Simulation summary

Within a photodiode's simulation (drift-diffusion, with HSE06's gap and AMSET on r2SCAN's bands), CaCN2 (space group R-3m, #166) is found to have a photodiode bandwidth of 2.36 GHz, a bandwidth-efficiency product of 2.36 GHz, a saturation current density of 124.75 A/cm² and a quantum efficiency at 193 nm of 100 %.